DFT results

CH2CHCCH(a) → CH2CHCC(a) + H(a) on the Al-terminated (110) face of Al3Ta by r2SCAN+rVV10//rev-vdW-DF2 (remark: not checked against measurements) -> reaction energy with each species adsorbed separately 0.30 eV
H at the Rh(111)/TiN(001) coincidence interface, areal solute density 1/1.00 nm⁻², commensurate 16:11 surface cells, θ = 4.3°, ε(TiN) = 2.4%, -0.8% by RPBE (remark: the same calculation in r2SCAN missed its lab check; an idealized interface, with no sites tried inside the TiN) -> Rice-Wang ΔW_sep per solute, solute retained on the cleaved TiN surface (< 0 embrittling) 0.30 eV
(001)-oriented polar orthorhombic ZrO2 (space group Pca2_1) between short-circuited hafnium-terminated HfN(111) electrodes, monodomain film of 8 cation layers, rocksalt HfN electrodes strained to the film lattice, sharp interfaces, P relative to cubic fluorite by PBEsol on r2SCAN+rVV10 geometries (remark: not checked against measurements; a band edge is near the Fermi level in r2SCAN+rVV10, so carriers may spill into the film) -> electric field across the film thickness (negative when opposing the polarisation) -3.3 MV/cm
WSi2 (I4/mmm), Cu_{i} defect by optB86b-vdW on r2SCAN geometries (remark: not checked against measurements; may not be converged with the cell's size) -> dissolution energy of Cu, referenced to bulk Cu 3.34 eV
RuAl (Pm-3m), (110) surface, 16.9 Å slab, relaxed in the 1×1 cell, cut between atomic planes 2.11 Å apart, with Ru and Al outermost on both sides, for the Ru atom 2.11 Å below the outermost atom by r²SCAN (remark: r2SCAN probably overstates the clean faces' magnetism) -> outward displacement from the ideal bulk position -0.01 Å, magnitude of the lateral shift from the unrelaxed bulk position 0.00 Å, Bader charge -1.98 e, d_min(Ru-Al) 2.565 Å, local magnetic moment 0.10 μB
amorphous In-Ga-Zn oxide (In:Ga:Zn = 2:1:1), O atom (bonded to 3 In and 1 Ga; to 2 In, 1 Ga and 1 Zn without the defect; 2.79 Å from the defect) at an O vacancy holding two H (charge 0; as two H on metals; the missing O was bonded to 1 In, 1 Ga and 1 Zn; nearest metals Zn at 1.5 Å, Ga at 2.0 Å, In at 2.2 Å, Ga at 2.8 Å and Zn at 3.7 Å) by r²SCAN (remark: such values missed their lab check; a learned potential made the glass) -> oxygen-17 quadrupolar coupling C_Q 4.97 MHz, EFG tensor asymmetry 0.68
SiO2/Si0.75Ge0.25(110) stack with the Si0.75Ge0.25 coherently strained to silicon, O atom (bonded to 2 Si at 1.62 Å with an angle of 121°; 5.1 Å into the amorphous SiO2 from the interface) in a stack by HSE06 ΔSCF (remark: atoms' shifts narrowly missed their lab check; one small model of the interface) -> E_B − ⟨E_B⟩ for O 1s (average taken inside the amorphous SiO2) -0.06 eV
reaction H2* + Cl* → HCl* + H* on Si-terminated Mo3Si(110) by optB88-vdW//rev-vdW-DF2 (remark: the same calculation in rev-vdW-DF2 missed its lab check; the top lies below the separated reactants or products) -> E_a relative to separately adsorbed reactants 0.99 eV
Nb(110) with 7.3 F per nm² on its terrace, etch step *NbF2 + *F → NbF3(g) (the Nb is an adatom, and takes F from the terrace), 1.23 nm² cell by RPBE//r2SCAN+rVV10 (remark: not checked against measurements) -> ΔE_rxn before desorption of the products 0.61 eV
bare non-crystalline InGaZnO4, C atom (in C10H30N5Ta; bonded to 3 H and N; one of 10 alike) of reacted Ta(NMe2)5 (split into C8H24N4Ta (on Ga and O) and C2H6N (on Ga)), 0.86 nm⁻² coverage by r2SCAN ΔSCF on r2SCAN+rVV10 geometries (remark: its lab check passed, but had no case like this; one small patch, and a learned potential made the glass; other products may be lower) -> C 1s BE (vs. E_vac of the adsorbate-free surface, one-point calibration to experiment) 291.22 eV
amorphous oxide of Ga and Zn in the atomic ratio 5:1, Ga atom (neighbours O at 1.84, 1.86 and 1.89 Å; nearest metal Ga at 2.96 Å; 1.66 Å from the defect) with the most spin in its sphere at an O vacancy (charge +1; the missing O was bonded to 3 Ga; nearest metals Ga at 1.7 Å, Ga at 1.9 Å, Ga at 2.1 Å, Ga at 2.8 Å and Zn at 3.1 Å) by LAK on r2SCAN geometries (remark: a learned potential made the glass; this form is never the stable one in HSE06) -> s-orbital spin population in the atom's PAW sphere 0.096 electrons, on-site p spin magnetisation within the PAW radius 0.100 electrons, on-site d spin population (PAW sphere) 0.010 electrons
reaction Ti(CH3CH(CH3)O)3(CH3C(CH3)O)* → Ti(CH3CH(CH3)O)3* + CH3C(CH3)O* on N/Ti-terminated TiN(100) by rev-vdW-DF2 (remark: this method puts whole depositions too far uphill) -> reaction energy with each species adsorbed separately 1.23 eV
the reaction CH3Br* → CH3* + Br* on Mo(321) by rev-vdW-DF2 (remark: not checked against measurements) -> reaction energy with each species adsorbed separately -2.64 eV
gas-phase dissociative ionization e⁻ + C4F10 → n-C4F9⁺ + F + 2 e⁻, parent molecule: decafluorobutane by r2SCAN-D4//ωB97X-D3(BJ) -> thermodynamic threshold (T = 0 K) 14.09 eV
aqueous cleavage of the Si-Si bond of Si(OSiH3)2(SiH3)-SiH3 (a cluster model of silicon under its native oxide) by HF, plus 3 explicit H2O, etchant conc. 1 M, proceeding associatively by ωB97M-V/C-PCM//B3LYP-D4 (remark: this method missed its lab check; the change with temperature is unreliable) -> base-10 logarithm of the per-bond Eyring rate in s⁻¹ at 80 °C and an etchant concentration of 1 mol L⁻¹ -2.7
α-quartz SiO2(0001) with 9.7 geminal silanols per nm², recoil ejection of OH from the surface, kick along the outward normal to the group OH as a whole, which has 1 O-Si bond to the surface and whose O lies 0.01 Å below the highest atom, 1.44 nm² cell at 0 K by r²SCAN (remark: not checked against measurements) -> neutral OH removal energy at frozen geometry 6.36 eV